Crystal & Case & Method & Remark & I$_{IR}$ per cell (E ⊥ surface) [km/mol] \\
\hline
otherwise H-covered Si(110) & band of the umbrella of CH3 bonded to Ge (one mode per cell) at the reacting site before the step CH3* + H* → CH4(g) (at two bonded surface atoms (Ge-CH3 and Ge-H)), 1.3 nm² cell & GGA-PBEsol & not checked against measurements & 2.5 \\